{"formula": "HfO2", "sg": "P42/nmc", "case": "biaxial ε_∥ = +3%, (001) plane", "xc": "AM05", "electron band mass [mₑ]": 0.71}
{"formula": "CoAuGe2", "sg": "Pmn21", "case": "-3% uniaxial deformation along [100]", "xc": "GGA-PBE", "theoretical energy band gap [eV]": 0.00}
{"formula": "CSi2N4", "sg": "P21/m", "case": "+2% uniaxial deformation along [010]", "xc": "LDA", "remark": "without LO-TO splitting", "highest Γ-point phonon frequency [1/cm]": 1232}
{"formula": "TiNiAl2", "sg": "Pmc21", "xc": "vdW-DF-C09", "density of states within about 0.2 eV of the Fermi energy [states/eV per atom]": 0.765}